gaseous VH3, name: vanadium trihydride | ωB97M-V//ωB97X-D3(BJ) | V 3d character of the excess-electron orbital in the relaxed anion 85 % | V 4s character of the excess-electron orbital in the relaxed anion 13 % | rms radius of the added electron's orbital at the anion equilibrium geometry 1.2 angstrom
gaseous V(NEtMe)3, name: tris(ethylmethylamido)vanadium | ωB97M-V//ωB97X-D3(BJ) | V 3d character of the excess-electron orbital in the relaxed anion 79 % | V 4s character of the excess-electron orbital in the relaxed anion 17 % | rms radius of the added electron's orbital at the anion equilibrium geometry 1.4 angstrom
gaseous V(NH2)3, name: triamidovanadium | ωB97M-V//ωB97X-D3(BJ) | V 3d character of the excess-electron orbital in the relaxed anion 76 % | V 4s character of the excess-electron orbital in the relaxed anion 22 % | rms radius of the added electron's orbital at the anion equilibrium geometry 1.5 angstrom